Calculated properties

## AlBCO (P3m1), 2D slab, 3 monolayers
rev-vdW-DF2 results
remark: doubtful: the gap is so narrow that the bands may be crossed or inverted
calculated smallest valence-to-conduction band gap at the same k-point: 0.727 eV

## sodium tellurite (Na₂TeO₃) (Pma2), (100) face, t_film = 21.2 Å
HSE06@PBE results
calculated smallest valence-to-conduction band gap at the same k-point: 4.455 eV

## ordered Hf₀.₅Zr₀.₅S₂ (P2/m), 2D slab, layer count 1
LDA (VWN) results
calculated smallest valence-to-conduction band gap at the same k-point: 0.981 eV

## silver indium selenide (AgInSe₂) (P4/nmm), (100) face, t_film = 7.8 Å
DFT (r2SCAN) results
calculated smallest valence-to-conduction band gap at the same k-point: 0.621 eV
expt.: bulk AgInSe2 (chalcopyrite, I-42d): band gap 1.24 eV